Simulation summary

## polar Pca2₁ ZrO2 containing Co on 3.12% of cation sites together with compensating O-site vacancies on 1.56% of O sites, fully relaxed, one Zr31CoO63 SQS, uniform shift-across (SA) switching path through Pbcm, O passing through the cation planes
HSE06 on r2SCAN+rVV10 geometries results
computed bandgap energy (at the transition state): 3.92 eV

## P21/c Hf0.5Zr0.5O2 with 6.25% of the cations replaced by Ca and 6.25% by W, stress-free, Hf14Zr14Ca2W2O64 SQS supercell, one configuration
LDA results
remark: not checked against measurements
computed bandgap energy (counting any defect levels): 2.48 eV

## rutile TiO2 supercell (8 formula units) with 1 La substituting for Ti and 1 Cl for O, minimum-energy arrangement among those tried, cell and ions relaxed to zero stress, Imm2
DD-PBE0 on r2SCAN+rVV10 geometries results
remark: not checked against measurements
computed bandgap energy: 3.97 eV

## In-doped wurtzite Al0.83Sc0.17N with In on 2.08% of cation sites, stress-free, Al39Sc8InN48 SQS supercell, one configuration
r2SCAN results
remark: the same calculation in HSE06 missed its lab check
computed bandgap energy (counting any defect levels): 4.26 eV

## monoclinic P21/c phase of ZrO2 with 1.56% uncompensated vacancies on the O sublattice, Zr32O63 supercell in its lowest-energy orientation, clamped to the +2% biaxially strained (111) plane of the polar phase
r2SCAN+rVV10 results
remark: not checked against measurements
computed bandgap energy (counting any defect levels): 1.73 eV

## Ca+Si co-substituted rocksalt GaN (cation-site fractions: 8.33% Ca, 8.33% Si), stress-free, Ga40Ca4Si4N48 SQS supercell, one configuration
r2SCAN+rVV10 results
remark: the same calculation in HSE06 missed its lab check
computed bandgap energy (counting any defect levels): 1.88 eV

## Hf-doped SrTiO3 perovskite (1 Hf replacing Ti per 4 f.u.), biaxially strained (110) film, ε = -2%, space group P1
HSE06 on r2SCAN+rVV10 geometries results
remark: not checked against measurements; for one orientation of the dopants
computed bandgap energy: 3.90 eV

## an SnS-type monolayer of GeS, at +2% strain along the zigzag axis with the other axis held, relaxed from a polar start
PBEsol with spin-orbit coupling results
remark: not checked against measurements
computed bandgap energy: 1.44 eV

## La-doped antipolar orthorhombic Pbca ZrO2 with 18.8% La on the cation sites and 4.69% charge-compensating O vacancies on the O sites, stress-free, Zr26La6O61 SQS supercell, one configuration
r2SCAN results
remark: not checked against measurements
computed bandgap energy (counting any defect levels): 3.99 eV

## polar Pca2₁ Hf0.5Zr0.5O2 containing Al on 6.25% of cation sites together with compensating O-site vacancies on 1.56% of O sites, (001)-oriented film at -2% biaxial strain, single Hf15Zr15Al2O63 special quasirandom structure
HSE06 on r2SCAN+rVV10 geometries results
remark: not checked against measurements
computed bandgap energy (counting any defect levels): 5.27 eV

## layered hexagonal Al0.67Sc0.33N doped with 16.7 cat% B, held flat, pinned to the wurtzite polymorph's (0001) surface mesh, biaxial in-plane strain of -1%, cation disorder from a single Al24Sc16B8N48 SQS
HSE06 on r2SCAN+rVV10 geometries results
remark: this method missed its lab check
computed bandgap energy (counting any defect levels): 2.67 eV

## hexagonal AlN (layered, basal planes fixed flat) with site occupancies of 2.08% Be (cation) and 2.08% O (anion), stress-free, Al47BeN47O SQS supercell, one configuration
r2SCAN+rVV10 results
remark: the same calculation in HSE06 missed its lab check
computed bandgap energy (counting any defect levels): 4.02 eV